crystal, symmetry, system, functional, formation energy E_f [eV]
triclinic Al3GaInP5, "P1, #1", "neutral vacant Al site (site 2 of 3), 40-atom cell, from the pure elements", PET-OMat-S (machine-learned potential), 4.97